* MoSiO₄(100) (Cmmm), d_slab = 12.7 Å: PBEsol surface energy 1.22 J/m²
* Si₂CGe(100) (P4̄m2), d_slab = 15.6 Å: optB88-vdW density of states within about 0.2 eV of the Fermi level 0.113 states/eV per atom
* ReMoSe₄ (Cm): LDA (remark: doubtful: it includes the strain energy of another functional's geometry) energy of formation -0.45 eV per atom
* HfZrSe2Te2 (P2/m), Sb substituting for Te, 25% Sb: LDA+SOC density of states within about 0.4 eV of the Fermi level 0.346 states/eV per atom
* GeSiN₂O (Cm), -1.5% biaxial strain in the (001) plane, indexed on the ordered cell: PBEsol+D3(BJ) computed widest gap near the Fermi level 3.807 eV, computed gap between filled and empty levels 3.807 eV
* GeSi₃C₃Sn (P3m1): PET-MAD-S 1.6 (machine-learned potential) elastic constant C44 84.73 GPa, Poisson's ratio (Hill average) 0.243, Vickers hardness (empirical estimate) 13.58 GPa
* FeOCl (P2/c): rVV10 lattice constant a 3.410 Å, lattice constant b 7.798 Å, lattice constant c 4.958 Å
* Al₃Co₃NbTi (R3̄m), Mn replacing Co (Mn_{Co}), 1-in-12 replacement: PBEsol lattice constant a 5.363 Å, lattice constant c 12.77 Å, mean distance from the doped site to its 12 nearest neighbours 2.678 Å, change in volume per atom 0.574 %
* zinc-blende SiGe(110), 9.9 Å film with H-terminated surfaces: HSE06 electron affinity 3.15 eV
* LaSb2FeO6 (R3), Sn substituting for Sb (site 1 of 2), 1 in 6: PBEsol net spin moment of the cell 14 μB, largest spin moment on one atom 3.883 μB
* Sn4S7Se (Cm), sheet, 1 layer: r2SCAN+rVV10 (remark: doubtful) electron affinity 5.28 eV
* AlCoAgO₃ (Imm2): PBE (remark: not the ground state) density 5.887 g/cm³, mean distance to the nearest neighbour 1.970 Å, lattice constant a 3.401 Å, lattice constant b 3.733 Å, lattice constant c 10.74 Å, mean distance from Al to its 5 nearest neighbours 1.863 Å
* damiaoite (In₂Pt), Au replacing Pt (Au_{Pt}), 1-in-8 replacement: PET-OMAD-S (machine-learned potential) substitution energy 0.61 eV
* CdHgSTe (P4̄m2), Cl replacing S (Cl_{S}), 1-in-8 replacement: PBE substitution energy -0.46 eV
* chalcopyrite AgAlSe2 (I-42d), (110) surface, 4.3 Å film: PET-MAD-S 1.6 (machine-learned potential) surface energy 0.37 J/m²
* GaInSe₂, neutral In vacancy (V_{In}) in a sheet, supercell of 32 atoms: TPSS net spin moment of the cell 1 μB, largest spin moment on one atom 0.204 μB